Ni6SnTe2 (I4mm) / r2SCAN meta-GGA / total spin magnetic moment with spin-orbit coupling 0.56 μB per formula unit